Simulation summary

[DD-r2SCAN] beta-SiC, Cu at the Si position (Cu_{Si}), total spin moment of 3 μB in the 0 charge state and 2 μB in the -1 charge state (remark: the spin is unsure; the carrier changes its orbital on the way; such barriers missed their lab check, and real ones can be far lower): Marcus activation energy for electron capture by the defect in charge state 0 = 0.62 eV, Marcus barrier height for hole trapping at the defect with charge -1 = 1.46 eV
[G0W0@ωB97X-D3(BJ)//ωB97X-D3(BJ)] gaseous BMe3(NCMe), name: (acetonitrile)trimethylboron: electron binding energy of occupied level 1, numbered downward from the highest with degenerate levels taken together = 9.6 eV, electron binding energy of occupied level 2, numbered downward from the highest with degenerate levels taken together = 11.7 eV, electron binding energy of occupied level 3, numbered downward from the highest with degenerate levels taken together = 12.3 eV, electron binding energy of occupied level 4, numbered downward from the highest with degenerate levels taken together = 13.2 eV, electron binding energy of occupied level 5, numbered downward from the highest with degenerate levels taken together = 13.8 eV, electron binding energy of occupied level 6, numbered downward from the highest with degenerate levels taken together = 14.2 eV